{"formula": "rhombohedral As1 N1 Ti2", "sg": "No. 160", "xc": "DFT-r2SCAN", "shear modulus [GPa]": 128, "Young's modulus [GPa]": 314, "Poisson ratio": 0.23, "density [g/cm³]": 5.98, "hydrostatic bulk modulus [GPa]": 191, "universal anisotropy index": 0.09}
{"formula": "MgHfGa2", "sg": "P4/mmm", "xc": "DFT-r2SCAN", "shear modulus [GPa]": 63.5, "Young's modulus [GPa]": 156, "Poisson ratio": 0.23, "density [g/cm³]": 8.13, "hydrostatic bulk modulus [GPa]": 94.7, "universal anisotropy index": 0.04}
{"formula": "hexagonal Al9 Rh1 Sr1", "sg": "No. 194", "xc": "DFT-r2SCAN", "shear modulus [GPa]": 33.0, "Young's modulus [GPa]": 86.9, "Poisson ratio": 0.32, "density [g/cm³]": 3.54, "hydrostatic bulk modulus [GPa]": 76.8, "universal anisotropy index": 1.5}
{"formula": "tetragonal As4 Be1 Cd1 Ge2", "sg": "No. 82", "xc": "DFT-r2SCAN", "shear modulus [GPa]": 41.5, "Young's modulus [GPa]": 104, "Poisson ratio": 0.25, "density [g/cm³]": 5.24, "hydrostatic bulk modulus [GPa]": 68.0, "universal anisotropy index": 0.43}
{"formula": "hexagonal Ag1 Cu1 Ga2 O4", "sg": "No. 187", "xc": "DFT-r2SCAN", "shear modulus [GPa]": 54.3, "Young's modulus [GPa]": 147, "Poisson ratio": 0.35, "density [g/cm³]": 6.81, "hydrostatic bulk modulus [GPa]": 161, "universal anisotropy index": 5.0}
{"formula": "monoclinic Nb2 Se1", "sg": "No. 12", "xc": "DFT-r2SCAN", "shear modulus [GPa]": 59.2, "Young's modulus [GPa]": 154, "Poisson ratio": 0.30, "density [g/cm³]": 7.81, "hydrostatic bulk modulus [GPa]": 127, "universal anisotropy index": 0.17}
{"formula": "trigonal indium(I) selenide", "sg": "No. 164", "xc": "r2SCAN+rVV10", "shear modulus [GPa]": 18.2, "Young's modulus [GPa]": 46.6, "Poisson ratio": 0.28, "density [g/cm³]": 6.41, "hydrostatic bulk modulus [GPa]": 35.1, "universal anisotropy index": 3.5, "lab value": "In2Se (phase not stated): density = 6.17 g/cm³"}
{"formula": "CdC2O2N2H6I2", "sg": "P-1", "xc": "r2SCAN+rVV10", "shear modulus [GPa]": 5.4, "Young's modulus [GPa]": 14.6, "Poisson ratio": 0.35, "density [g/cm³]": 3.37, "hydrostatic bulk modulus [GPa]": 14.4, "universal anisotropy index": 15}
{"formula": "Zr2Te3", "sg": "R-3c", "xc": "r2SCAN+rVV10", "shear modulus [GPa]": 31.8, "Young's modulus [GPa]": 81.2, "Poisson ratio": 0.28, "density [g/cm³]": 6.38, "hydrostatic bulk modulus [GPa]": 58.6, "universal anisotropy index": 0.77}
{"formula": "orthorhombic Ag1 Cr1 Mn1 S4", "sg": "No. 74", "xc": "DFT-r2SCAN", "shear modulus [GPa]": 26.9, "Young's modulus [GPa]": 73.0, "Poisson ratio": 0.35, "density [g/cm³]": 4.37, "hydrostatic bulk modulus [GPa]": 83.6, "universal anisotropy index": 0.38}
{"formula": "triclinic I2 La2 O4 Si1", "sg": "No. 2", "xc": "r2SCAN+rVV10", "shear modulus [GPa]": 13.3, "Young's modulus [GPa]": 34.8, "Poisson ratio": 0.30, "density [g/cm³]": 5.17, "hydrostatic bulk modulus [GPa]": 22.9, "universal anisotropy index": 3.0}
{"formula": "Sc2Zn15Ga2", "sg": "R-3m", "xc": "DFT-r2SCAN", "shear modulus [GPa]": 59.2, "Young's modulus [GPa]": 147, "Poisson ratio": 0.24, "density [g/cm³]": 6.98, "hydrostatic bulk modulus [GPa]": 94.3, "universal anisotropy index": 0.07}
{"formula": "Ba3BiO", "sg": "Pm-3m", "xc": "r2SCAN+rVV10", "shear modulus [GPa]": 24.3, "Young's modulus [GPa]": 61.5, "Poisson ratio": 0.26, "density [g/cm³]": 6.67, "hydrostatic bulk modulus [GPa]": 43.5, "universal anisotropy index": 0.01}
{"formula": "Hf2Al4C5", "sg": "R-3m", "xc": "DFT-r2SCAN", "shear modulus [GPa]": 144, "Young's modulus [GPa]": 348, "Poisson ratio": 0.21, "density [g/cm³]": 6.71, "hydrostatic bulk modulus [GPa]": 198, "universal anisotropy index": 0.06}
{"formula": "monoclinic C1 Nb1 Ti3", "sg": "No. 12", "xc": "DFT-r2SCAN", "shear modulus [GPa]": 60.2, "Young's modulus [GPa]": 160, "Poisson ratio": 0.33, "density [g/cm³]": 5.53, "hydrostatic bulk modulus [GPa]": 153, "universal anisotropy index": 0.24}
{"formula": "trigonal Mn4 Nb1 W1", "sg": "No. 164", "xc": "DFT-r2SCAN", "shear modulus [GPa]": 108, "Young's modulus [GPa]": 249, "Poisson ratio": 0.16, "density [g/cm³]": 9.82, "hydrostatic bulk modulus [GPa]": 121, "universal anisotropy index": 0.06}
{"formula": "cubic perovskite EuPdH₃", "xc": "DFT-r2SCAN", "shear modulus [GPa]": 40.4, "Young's modulus [GPa]": 106, "Poisson ratio": 0.31, "density [g/cm³]": 7.98, "hydrostatic bulk modulus [GPa]": 95.4, "universal anisotropy index": 0.01}
{"formula": "orthorhombic ordered Sn₀.₅Ge₀.₅S", "sg": "No. 26", "xc": "r2SCAN+rVV10", "shear modulus [GPa]": 23.9, "Young's modulus [GPa]": 57.6, "Poisson ratio": 0.21, "density [g/cm³]": 4.68, "hydrostatic bulk modulus [GPa]": 30.1, "universal anisotropy index": 1.3}
{"formula": "tetragonal C1 Co1 La2 Ni1", "sg": "No. 123", "xc": "DFT-r2SCAN", "shear modulus [GPa]": 36.2, "Young's modulus [GPa]": 95.7, "Poisson ratio": 0.32, "density [g/cm³]": 6.76, "hydrostatic bulk modulus [GPa]": 88.5, "universal anisotropy index": 4.1}
{"formula": "orthorhombic K1 P1 Pb1 S4", "sg": "No. 62", "xc": "r2SCAN+rVV10", "shear modulus [GPa]": 6.8, "Young's modulus [GPa]": 18.5, "Poisson ratio": 0.37, "density [g/cm³]": 3.77, "hydrostatic bulk modulus [GPa]": 23.3, "universal anisotropy index": 5.5, "lab value": "K1 P1 Pb1 S4 (orthorhombic): density = 3.665 g/cm³ (single crystal, calculated from lattice parameters, X-ray)"}
{"formula": "orthorhombic Al1 B4 Ta1", "sg": "No. 71", "xc": "DFT-r2SCAN", "shear modulus [GPa]": 183, "Young's modulus [GPa]": 441, "Poisson ratio": 0.21, "density [g/cm³]": 7.86, "hydrostatic bulk modulus [GPa]": 245, "universal anisotropy index": 0.36}
{"formula": "monoclinic In2 O1 Y4", "sg": "No. 11", "xc": "DFT-r2SCAN", "shear modulus [GPa]": 29.5, "Young's modulus [GPa]": 75.7, "Poisson ratio": 0.28, "density [g/cm³]": 5.39, "hydrostatic bulk modulus [GPa]": 57.2, "universal anisotropy index": 1.7}
{"formula": "trigonal Hg7 Rb2", "sg": "No. 164", "xc": "DFT-r2SCAN", "shear modulus [GPa]": 5.4, "Young's modulus [GPa]": 14.6, "Poisson ratio": 0.36, "density [g/cm³]": 9.26, "hydrostatic bulk modulus [GPa]": 16.9, "universal anisotropy index": 0.97}
{"formula": "orthorhombic La2 Pd1 Si1", "sg": "No. 38", "xc": "DFT-r2SCAN", "shear modulus [GPa]": 20.3, "Young's modulus [GPa]": 54.5, "Poisson ratio": 0.34, "density [g/cm³]": 6.51, "hydrostatic bulk modulus [GPa]": 53.9, "universal anisotropy index": 1.3}